Calculations on Si: silicon with 1 C, 1 O, 1 Si and 1 H added, structure 3dd2df with PBEsol yield an E − E_start of -3.38 eV.